When a defect pair of an Y-for-Hf substitution and an O vacancy in baddeleyite-type HfO2 (charge 0, spin 1/2, on the O site with 3 Hf at a mean 2.08 Å, about C1 symmetry, nucleus: Hf with 7 O at 2.04 to 2.25 Å, 3.38 Å from the atom with the most spin) is calculated with PBEsol on HSE06 geometries (remark: hardly checked against measurements for such a metal; the orbital term is left out, and may be large; the isotropic part lacks core polarization), the ¹⁷⁷Hf isotropic hyperfine parameter a_iso is 17.7 MHz and the ¹⁷⁷Hf anisotropic hyperfine parameter b (A∥ = a + 2b) is 0.45 MHz.